Simulation summary

Calculations on amorphous indium zinc oxide (In:Zn = 1:1 in atomic ratio) with interstitial oxygen (at a site where it rests at charge 0 as a peroxide ion, with O bonded to Zn at 1.98 Å, Zn at 2.10 Å, In at 2.62 Å, and O bonded to Zn at 2.03 Å, In at 2.11 Å) with HSE06 (remark: a learned potential made the glass; not checked against measurements, and a related check on crystals missed; the RPA puts such levels lower in energy; one site in one model) yield a charge-state transition level (0/2-) under the CBM of 0.48 eV.
With HSE06, we obtain for F on O's site in amorphous InGaZnO4 (mean over sites) (remark: a learned potential made the glass; not checked against measurements; some sites trap no further electrons; some of its traps are shallow in r2SCAN, and may ionise in a larger cell) a charge-state transition level (+/-) under the CBM of -0.78 eV.
With HSE06, we obtain for the nitrogen-on-oxygen substitutional defect in amorphous indium-gallium-zinc oxide (In:Ga:Zn molar ratio of 4:2:3) (O site with d(O–Zn) = 2.08 Å and d(O–In) = 2.11, 2.18, 2.21 Å in the defect-free cell) (remark: a learned potential made the glass; not checked against measurements, and a related check on crystals missed; the RPA puts such levels lower in energy; one site in one model) a charge-state transition level (+/-) under the CBM of 0.75 eV.
Calculations on interstitial O in amorphous In-Zn oxide (In:Zn = 1:5) (at a site where it rests at charge 0 as a peroxide ion, with O bonded to In at 2.19 Å, Zn at 2.32 Å, and O bonded to Zn at 1.99 Å, Zn at 2.02 Å, In at 2.34 Å) with HSE06 (remark: a learned potential made the glass; not checked against measurements, and a related check on crystals missed; a single hole may be bound too weakly; one site in one model; includes a lasting rearrangement of the glass) yield a charge-state transition level (0/-) under the CBM of 1.01 eV and a charge-state transition level (0/-) referenced to the VBM of 1.03 eV.
Calculations on O-site F in amorphous In-Ga mixed oxide ([In]:[Ga] = 1:2) (O site originally coordinated by three Ga at 1.93, 1.95 and 1.97 Å and one In at 2.15 Å) with r²SCAN (remark: a learned potential made the glass; not checked against measurements; one site in one model; may include the glass's own relaxation; the ion has left its site, so it's more like an interstitial near a neutral vacancy) yield a charge-state transition level (+/-) under the CBM of -0.78 eV.
With r²SCAN, we obtain for hydrogen interstitial defect in amorphous In-Ga-Zn oxide of metal composition In:Ga:Zn = 1:2:1 (number of atoms: 171, sample index: 5) (remark: a learned potential made the glass; not checked against measurements; the RPA puts such levels lower in energy) a (+1/-1) transition level below the conduction band minimum (most stable site for each charge state, hydride only for charge -1) of -0.54 eV and an E$_{CBM}$ − ε(+1/-1), each charge state in its own ground-state site of -0.26 eV.
With r²SCAN, we obtain for hydrogen interstitial defect in amorphous In-Ga-Zn oxide of metal composition In:Ga:Zn = 5:1:6 (number of atoms: 162, sample index: 2) (remark: a learned potential made the glass; not checked against measurements; the RPA puts such levels lower in energy; the trap may ionise in a larger cell) an E$_{CBM}$ − ε(+1/-1), each charge state in its own ground-state site of -0.69 eV.
With HISS, we obtain for a hole-induced peroxide defect (self-trapped holes, net charge +2) in amorphous In-Ga-Zn oxide of atomic ratio In:Ga:Zn = 1:1:4 (in the few-Å vicinity of a VBM O atom, initially threefold coordinated by Zn (1.87, 1.94, 1.96 Å)) (remark: a learned potential made the glass; not checked against measurements, and a related check on crystals missed; one site in one model) a charge-state transition level (2+/0) under the CBM of 1.70 eV and a charge-state transition level (2+/0) referenced to the VBM of 1.60 eV.
Calculations on the fluorine-on-oxygen substitutional defect in amorphous indium-gallium-zinc oxide (In:Ga:Zn molar ratio of 1:3:6) (O site with d(O–Ga) = 1.84 Å and d(O–Zn) = 1.99, 2.01, 2.07 Å in the defect-free cell) with HSE06 (remark: a learned potential made the glass; not checked against measurements; one site in one model) yield a charge-state transition level (+/-) under the CBM of -0.54 eV.
With HSE06, we obtain for N on O's site in amorphous Ga-Zn oxide (Ga:Zn = 1:5) (at an O site originally bonded to Zn at 1.88 Å, Zn at 1.90 Å, Ga at 1.98 Å) (remark: a learned potential made the glass; not checked against measurements, and a related check on crystals missed; a single hole may be bound too weakly; one site in one model; includes a lasting rearrangement of the glass) a charge-state transition level (+/0) under the CBM of 0.47 eV, a charge-state transition level (0/-) under the CBM of 0.75 eV, a charge-state transition level (+/0) referenced to the VBM of 2.10 eV and a charge-state transition level (0/-) referenced to the VBM of 1.81 eV.
With r²SCAN, we obtain for self-trapped holes (a peroxide at charge +2) in amorphous In-Zn oxide (In:Zn = 1:3) (on atoms within a few Å of an O site at the top of the valence band, originally bonded to Zn at 1.93 Å, Zn at 1.96 Å, Zn at 1.97 Å, Zn at 2.01 Å) (remark: a learned potential made the glass; not checked against measurements, and a related check on crystals missed; one site in one model; the holes would rather be in the valence band) a charge-state transition level (2+/0) under the CBM of 1.23 eV and a charge-state transition level (2+/0) referenced to the VBM of -0.36 eV.
Calculations on interstitial O in amorphous In-Ga-Zn oxide (In:Ga:Zn = 2:1:2) (at a site where it rests at charge 0 as a peroxide ion, with O bonded to Zn at 2.10 Å, In at 2.20 Å, In at 2.21 Å, and O bonded to In at 2.28 Å, In at 2.41 Å, In at 2.51 Å) with r²SCAN (remark: a learned potential made the glass; not checked against measurements, and a related check on crystals missed; a single hole may be bound too weakly; one site in one model) yield a charge-state transition level (0/-) under the CBM of 0.63 eV, a charge-state transition level (-/2-) under the CBM of 0.86 eV, a charge-state transition level (0/-) referenced to the VBM of 0.64 eV and a charge-state transition level (-/2-) referenced to the VBM of 0.42 eV.